Computed values

Crystal  Symmetry  System  Functional  Longest distance from Se to its first shell of neighbours [Å]  Change in volume [%]
Sn2CSe6  C222  at 1.5 GPa  GGA-PBEsol  2.548  -5.230